DFT results

Task: estimate the DFT-r2SCAN result for Nb<sub>6</sub>VAl [Cmmm].
Answer: Nb–V nearest-neighbor distance 2.75 Å, Nb–Nb nearest-neighbor distance 2.81 Å and Nb–Al nearest-neighbor distance 2.82 Å

Q: What does r2SCAN+rVV10 give for LiCaBr3 [P21/m]?
A: The Li–Br nearest-neighbor distance is 2.49 Å and the Ca–Br nearest-neighbor distance is 2.87 Å.